Crystal	Space group	Theory	Mean distance from the Mg site to its 6 nearest neighbours [Å]
Pt2MgCoO4	P2/m	DFT (PBEsol)	1.995
Mg1 Mn1 O2	C2/m	DFT (PBE)	2.131